We ran DFT-HSE06 on a Li_Al-C_N pair in wurtzite aluminium nitride (charge -2, spin 1/2, about C3v symmetry, nucleus: N with 3 Al at 1.82 to 1.83 Å and 1 Li at 1.99 Å, 3.33 Å from the atom with the most spin, mean of 3 alike) and found that its isotropic ¹⁴N hyperfine coupling a is 3.00 MHz, its axial ¹⁴N hyperfine coupling b (A∥ = a + 2b) is 0.98 MHz, its quadrupole coupling eQVzz/h of ¹⁴N is -0.64 MHz, its field-gradient asymmetry η is 0.50, its net spin on the atom (in its Voronoi cell) is 0.017 electrons and its net s spin on the atom (in its PAW sphere) is 0.001 electrons.
We ran DD-PBE0 on HSE06 geometries on Fe on B's site in BN in F-43m (charge -1, spin 2, about D2d symmetry, nucleus: N with 4 B at 1.54 to 1.57 Å, 3.99 Å from the atom with the most spin, mean of 8 alike) and found that its isotropic ¹⁴N hyperfine coupling a is 0.86 MHz, its axial ¹⁴N hyperfine coupling b (A∥ = a + 2b) is 0.16 MHz, its quadrupole coupling eQVzz/h of ¹⁴N is -0.52 MHz and its net spin on the atom (in its Voronoi cell) is 0.006 electrons.